O(2×1)/Mo(110) with threefold-hollow adsorption at θ_O = 0.5, O atom (bonded to N, and to Mo of the surface) of intact adsorbed NO, at a coverage of 0.89/nm² by r²SCAN+rVV10 (remark: a bond of the surface opens) => internuclear distance of the oxygen-nitrogen bond 1.36 angstrom, adsorbate–surface O–Mo bond length 2.02 angstrom, vertical distance above the highest heavy atom of the adsorbate-free surface 0.8 angstrom
amorphous phase of In-Ga-Zn-O with 1:1:4 cation stoichiometry, Zn atom (bonded to 4 O; 3.51 Å from the defect) at an O vacancy holding two H (charge +2; as one H on metal and a hydroxyl; the missing O was bonded to 1 In and 3 Zn; nearest metals Zn at 1.9 Å, Zn at 2.0 Å, Zn at 2.4 Å, In at 2.6 Å and Ga at 3.1 Å) by HSE06 on r²SCAN geometries (remark: such values missed their lab check; a learned potential made the glass) => ⁶⁷Zn quadrupolar coupling constant C_Q -41.2 MHz
gaseous CH3CH2CH3, partial pressure 10 Pa in 100 Pa of N<sub>2</sub> by unimolecular rate theory on CCSD(T)//PBE0-D3(BJ) (remark: the same calculation in ωB97M-V missed its lab check on main-group rates) => log10(k<sub>max</sub> / s⁻¹) for total one-step unimolecular decomposition at 100 °C, with k<sub>max</sub> an upper bound -32.0, log10(k<sub>max</sub> / s⁻¹) for total one-step unimolecular decomposition at 200 °C, with k<sub>max</sub> an upper bound -21.1, log10(k<sub>max</sub> / s⁻¹) for total one-step unimolecular decomposition at 300 °C, with k<sub>max</sub> an upper bound -14.1, log10(k<sub>max</sub> / s⁻¹) for total one-step unimolecular decomposition at 400 °C, with k<sub>max</sub> an upper bound -9.2, T at which k<sub>uni</sub>,max = 0.01 s⁻¹ (upper bound, all one-step unimolecular decomposition channels) 655 °C
amorphous In-Zn oxide (In:Zn = 5:1), In atom (bonded to 6 O; 3.76 Å from the defect) at an O vacancy holding one H (charge +1; as H on metal; the missing O was bonded to 1 In and 2 Zn; nearest metals In at 1.8 Å, Zn at 2.1 Å, Zn at 2.7 Å, In at 3.6 Å and In at 3.6 Å) by r²SCAN (remark: such values missed their lab check, which had only other elements; a learned potential made the glass) => ¹¹⁵In quadrupole coupling C_Q (eQV_zz/h) -291 MHz, η<sub>Q</sub> 0.49
cubic Y2O3 [Ia-3], N on O's site, charge +2, spin 1/2, about C1 symmetry, nucleus: Y with 5 O at 2.20 to 2.27 Å and 1 N at 2.30 Å, 2.3 Å from the atom with the most spin by DD-PBE0 on HSE06 geometries => N↑ − N↓ in the atom's Voronoi cell -0.005 electrons
H<sub>2</sub>O<sub>2</sub> + Ge(OH)(SiH<sub>3</sub>)<sub>3</sub> reaction yielding H<sub>2</sub>O + Ge(OH)(SiH<sub>3</sub>)<sub>2</sub>(OSiH<sub>3</sub>) in water, 1 M undissociated species in pure water, implicit solvent only by DLPNO-CCSD(T)/CBS//B3LYP-D4 plus ωB97M-V/SMD solvation (remark: checked against only a few measurements) => Gibbs free energy of reaction at 25 °C -446.9 kJ/mol
an As vacancy near the interface of Al2O3 on cation-terminated In0.5Ga0.5As(001), 1.9 Å into the In0.5Ga0.5As from interface 2, the lower cation-terminated (001) face of In0.5Ga0.5As against Al2O3, at a site bonded to 2 Ga + 2 In by r²SCAN (remark: one site in one model; a metastable level in HSE06; the defect moves or rebonds away from this site; the same calculation in HSE06 missed its lab check) => (+3/+2) charge transition level above the VBM of In<sub>0.5</sub>Ga<sub>0.5</sub>As 0.16 eV
dangling bond of C3≡Si• type near the Al<sub>2</sub>O<sub>3</sub>/4H-SiC(0001) interface, 0.8 Å into the 4H-SiC from interface 1, the Si face, (0001), of 4H-SiC against Al2O3, total charge 0, reaction: Si• + H2O → Si-OH + H by HISS (remark: one path at one site in one model; an end point may not be fully relaxed; more than one step, with one saddle converged; not checked against measurements) => E<sub>TS</sub> − E(DB⁰) − E(H<sub>2</sub>O, gas) 0.48 eV
heavily Be-doped GaN (P6₃mc) at a doping level of 9.2×10²⁰ cm⁻³ (2.08% of Ga replaced), periodic dopants in the neutral charge state, lattice vectors of the r2SCAN-relaxed undoped host, spin-orbit effects omitted by r²SCAN (remark: not checked against measurements) => impurity potential seen by holes 0.17 eV from E<sub>V</sub> at a crystal momentum transfer of 0.61 Å⁻¹ (rms matrix element × V<sub>cell</sub>) 26 eV Å³
lone Sb atom on free-standing graphene with a triangular tetravacancy (central C and its three neighbours missing) singly H-terminated at its 6 rim sites by HSE06+rVV10 on r²SCAN+rVV10 geometries (remark: the same calculation in r2SCAN+rVV10 missed its lab check) => −ΔE<sub>ads</sub> at the most stable site, relative to the free atom 0.94 eV, penetration transition-state energy vs. free atom 0.29 eV, energy of the lowest-energy site referenced to the adatom on the pristine sheet -0.75 eV, energy difference between the penetration transition state and an adatom on the pristine sheet, positive if the transition state is higher 0.49 eV
the gas-phase dissociative ionization e⁻ + IrFCl3 → IrFCl2⁺ + Cl + 2 e⁻ by ωB97M-V//ωB97X-D3(BJ) (remark: not checked against measurements; a ground state's spin is unsure) => thermochemical threshold E<sub>th</sub>(0 K) 12.20 eV
amorphous Ga-Zn oxide (Ga:Zn = 2:1), Ga atom (with a share of the trapped electrons; neighbours O at 1.86, 1.86 and 2.10 Å; nearest metal Ga at 2.38 Å; 2.36 Å from the defect) at interstitial H (charge -1; as a hydroxyl; nearest metals Ga at 2.4 Å, Ga at 2.4 Å, Ga at 2.5 Å, Ga at 2.5 Å and Ga at 2.6 Å) by r²SCAN (remark: not checked against measurements; a learned potential made the glass; metals trap two of the electrons, and in HSE06 such forms are almost never as stable as charge +1; without the cell's charged background, about 0.2 eV higher per unit of positive charge; with the core hole its sign may differ) => initial-state ΔBE(Ga 1s) vs. the Ga mean in the defect-free film 0.24 eV, Ga 1s binding energy shift in the initial-state approximation, relative to the same atom without the defect 0.22 eV
clean (100)-oriented TiN surface, reaction Ru(tmm)(CO)3 → Ru(tmm)(CO)2* + CO* (Ru(tmm)(CO)3 = tricarbonyl(trimethylenemethane)ruthenium) at a full inhibitor layer of CF3COOH (bound by CF3COOH → C2O2F3* + ½ H2; 5.6 per nm²), less one molecule per cell,, 1.78 nm² of surface per supercell by optB88-vdW//r²SCAN+rVV10 (remark: not checked against measurements; from a constrained structure, not a true saddle) => transition-state energy relative to the separated reactants 0.35 eV, E<sub>TS</sub>(inhibited) − E<sub>TS</sub>(uninhibited), each at its best site 0.92 eV
bare Ru(0001), ordered monolayer of the carboxylic acid C12H24O3 (R-COOH → RCOO* + ½ H2, R = 11-hydroxyundecyl), 3.97 molecules per nm², 1 per cell by rev-vdW-DF2 (remark: not checked against measurements) => ΔE<sub>rxn</sub> per molecule (vs uncoated surface + gas, negative if favourable) -2.20 eV, SAM formation energy per area vs the unfunctionalized surface and gas-phase precursor (favorable when negative) -8.7 eV/nm², work function of the bare surface 5.34 eV
Ni/Si-terminated NiSi(111) with one Ni atom 4.0 Å below the surface replaced by Ru, lattice parameters b < a < c by r²SCAN+rVV10 on rescaled rev-vdW-DF2 geometries (remark: the same calculation in rev-vdW-DF2 missed its lab check on pure metals) => energy to replace one nickel atom with ruthenium, using solid ruthenium and ferromagnetic solid nickel as reservoirs 0.04 eV
amorphous In-Ga-Zn oxide (In:Ga:Zn = 1:2:1), Ga atom (bonded to 5 O; 3.95 Å from the defect) at an O vacancy holding one H (charge +1; as H on metal; the missing O was bonded to 3 Ga; nearest metals Ga at 1.9 Å, Ga at 2.3 Å, Ga at 2.3 Å, Zn at 2.5 Å and Ga at 3.4 Å) by r²SCAN (remark: not checked against measurements; a learned potential made the glass; without the cell's charged background, about 0.2 eV higher per unit of positive charge; with the core hole its sign may differ) => initial-state ΔBE(Ga 1s) vs. the Ga mean in the defect-free film -0.08 eV, Ga 1s binding energy shift in the initial-state approximation, relative to the same atom without the defect 0.02 eV
amorphous phase of In-Ga-Zn-O with 1:3:6 cation stoichiometry, Zn atom (bonded to 4 O; to 3 O without the defect; 2.63 Å from the defect) at interstitial H (charge -1; as a hydroxyl; nearest metals Zn at 2.5 Å, Zn at 2.6 Å, Zn at 2.7 Å, Ga at 2.8 Å and Ga at 2.8 Å) by HSE06 on r²SCAN geometries (remark: such values missed their lab check; a learned potential made the glass; metals trap two of the electrons, and in HSE06 such forms are almost never as stable as charge +1) => ⁶⁷Zn quadrupolar coupling constant C_Q 28.5 MHz
LiCu<sub>2</sub>Si [Fm-3m, No. 225], single-crystalline, (001) top surface, in-plane current with I ⟂ [110], specularity parameter p = 0 at all surfaces by r²SCAN + a Boltzmann size-effect model (remark: not checked against measurements; its bulk resistivity comes from a calculation that missed its lab check) => electrical resistivity as a 5 nm thin film at 295 K 13.6 μΩ cm, electrical resistivity as a 10 nm thin film at 295 K 10.0 μΩ cm, electrical resistivity as a 20 nm thin film at 295 K 7.80 μΩ cm
an isolated pair of neutral Cr and Tl atoms, lowest electronic state found by scalar-relativistic r²SCAN => energy of the highest occupied orbital at an internuclear distance of 0.7 Å -3.72 eV, energy of the highest occupied orbital at an internuclear distance of 0.8 Å -3.76 eV, energy of the highest occupied orbital at an internuclear distance of 0.9 Å -3.87 eV, energy of the highest occupied orbital at an internuclear distance of 1 Å -3.90 eV, energy of the highest occupied orbital at an internuclear distance of 1.1 Å -4.18 eV, energy of the highest occupied orbital at an internuclear distance of 1.2 Å -4.69 eV
Si replacing Ti at the (131) twin boundary in C54-phase TiSi<sub>2</sub>, substituting for Ti 2.6 Å from the boundary plane, one antisite atom per 0.73 nm², with a the shortest axis and c the longest by r²SCAN (remark: not checked against measurements) => solute binding energy relative to a substitutional site in bulk TiSi<sub>2</sub>, negative if bound -0.22 eV
indium gallium zinc oxide [P2/m, No. 10], V<sub>Zn</sub>–Hf<sub>In</sub> complex, Ga and Zn ordered in rows, charge 0, spin 1/2, on the In site with 6 O at a mean 2.19 Å, about C1 symmetry, nucleus: O with 2 Ga at 1.86 to 2.18 Å and 2 Zn at 2.01 to 2.02 Å, 2.53 Å from the atom with the most spin by DD-PBE0 on HSE06 geometries (remark: this charge is never the stable one) => Fermi contact hyperfine coupling a<sub>iso</sub> of ¹⁷O -13.0 MHz, b(¹⁷O) in A∥ = a + 2b -14.3 MHz, ¹⁷O C<sub>Q</sub> -2.81 MHz, N↑ − N↓ in the atom's Voronoi cell 0.079 electrons
wet-etch reaction in which aqueous OH⁻ breaks the Ge-Ge bond of germanium modeled as a GeF<sub>3</sub>-GeH<sub>3</sub> cluster, 3 additional explicit H₂O, etchant at 1 mol L⁻¹, associative reaction path by ωB97M-V/SMD//B3LYP-D4 (remark: this method missed its lab check) => ΔE<sub>el</sub>(separated reactants → reactant complex) -26.1 kJ/mol, ΔE<sub>elec</sub> of the intermediate (adduct) vs. separated reactants -137.1 kJ/mol, electronic energy of the second transition state relative to the separated reactants (Ge-O forms, Ge-Ge breaks and H transfer) 6.3 kJ/mol, electronic energy ΔE of the product complex referenced to the free reactants -137.4 kJ/mol
CCCCC* → CCC* + C2* on Al-terminated Al<sub>3</sub>Ti(110) by r²SCAN+rVV10//rev-vdW-DF2 (remark: the same calculation in rev-vdW-DF2 missed its lab check) => E<sub>a</sub> from the adsorbed reactant 1.04 eV
electron-attachment-induced cleavage of vapor-phase AsO<sub>2</sub> into neutral AsO and the atomic oxygen anion by CCSD(T)//ωB97X-D3(BJ) (remark: not checked against measurements) => thermochemical threshold E<sub>th</sub>(0 K) 2.23 eV